First-principles data

Cu2La(10-11) surface [P6/mmm], thickness t = 13.2 Å; GGA-PBEsol; nearest-neighbor distance averaged over all atoms 2.623 Å; film thickness measured between the outermost atomic centers 11.02 Å; shortest interatomic distance 2.410 Å
CuGaInO4 [R3m]; GGA-PBE (remark: doubtful); electronic DOS in a window of about ±0.4 eV centered on the Fermi energy 0.260 states/eV per atom; spin polarisation near the Fermi level -65.22 %
NbP (niobium monophosphide) [I41md], (1 1 0) surface plane, thickness t = 4.7 Å; WC (remark: doubtful: it includes the strain energy of another functional's geometry); E_surf 2.30 J/m^2
NiTi2HfSi4 [Pm]; GGA-PBEsol; ΔEf -0.60 eV per atom
PtSSe [P21/m], atomically thin sheet, 2-layer slab; PBE+D3(BJ); E_vac − E_VBM 5.13 eV
MoWC [P21212]; r²SCAN; electronic DOS in a window of about ±0.4 eV centered on the Fermi energy 0.501 states/eV per atom
Al2GaP3 [Imm2]; GGA-PBE; compression modulus 81 GPa
ordered Hf0.5Zr0.5O2(0 1 0) surface [Pc], thickness t = 5.2 Å; GGA-PBE (remark: doubtful: the cells may differ in a second way, such as a distortion that only some of them made, so their differences needn't come from the stated change); calculated smallest direct gap 3.968 eV
SnSi4GeC4 [Cm]; LDA (remark: doubtful: it includes the strain energy of another functional's geometry); ΔEf 0.20 eV per atom
TaGe2Sb [R3m]; GGA-PBEsol; ΔEf 0.18 eV per atom
ordered AlP0.5As0.5 [R3m], Ge-on-As substitution, +1.2% biaxial strain in the (0001) plane (cubic {111}), 1 in 7 substituted; GGA-PBEsol; ΔE_sub 2.01 eV
ordered Hf0.6Zr0.4Se2 [P-3m1], P-on-Se substitution (site 1 of 5), substitution level 1/30; PET-OMat-S+D3(BJ) (machine-learned potential); ΔE_sub 1.89 eV
CuO (copper monoxide) [P42/mmc], (1 0 1) surface plane, thickness t = 7.7 Å; GGA-PBE; E_surf 0.61 J/m^2
ordered CdSe0.5Te0.5 [R3m], neutral Se-on-Te antisite defect, 28 atoms per supercell, pure elements as reference; PET-OMat-S (machine-learned potential); E_form -0.36 eV
MgHg2S2Se(1 0 0) surface [I-4m2], thickness t = 4.2 Å; PW91; calculated band-gap energy 1.50 eV
ordered Hf0.5Zr0.5N [P-6m2]; r²SCAN; unit-cell edge length a 3.160 Å; c 5.454 Å
CoCrS2Br2 [Pmm2], sheet, 1 layer; LDA (remark: doubtful: it includes the strain energy of another functional's geometry); ΔEf -0.65 eV per atom
ordered Sn0.5Ge0.5O [P4/nmm], neutral Ge-on-Sn antisite defect, 32 atoms per supercell, pure elements as reference; rev-vdW-DF2; E_form 0.42 eV
VWN2 [P-6m2], O substituting for N, 12.5% O; SCAN; electronic DOS in a window of about ±0.4 eV centered on the Fermi energy 0.519 states/eV per atom
CsAsF6 [R-3]; GGA-PBE; calculated band-gap energy 5.74 eV
MoCrN2(10-10) surface [P63/mmc], thickness t = 12.0 Å; GGA-PBE (remark: doubtful); calculated band-gap energy 0.00 eV
HfTi4N5 [I4/m], (001) surface, 6.5 Å film; GGA-PBE; nearest-neighbor distance averaged over all atoms 2.071 Å; film thickness measured between the outermost atomic centers 4.489 Å; shortest interatomic distance 2.005 Å
Al2CaSi2(11-20) surface [P-3m1], thickness t = 4.2 Å; MACE-MPA-0 (machine-learned potential); E_surf 0.92 J/m^2
ZnPbSSe [P3m1]; LDA (remark: doubtful: the cell's symmetry or starting geometry may have kept it from a lower structure); ΔEf -0.47 eV per atom